Computed values

ordered Hf$_{0.5}$Ti$_{0.5}$S$_{2}$ in No. 10
functional: HSE06
remark: doubtful: the step to a band edge, which was taken from another method's bands, may not hold here
calculated band gap: 0.79 eV

AlGa$_{2}$InP$_{4}$ in No. 8, +1.5% shear strain between [010] and [001]
functional: PBEsol
calculated band gap: 1.06 eV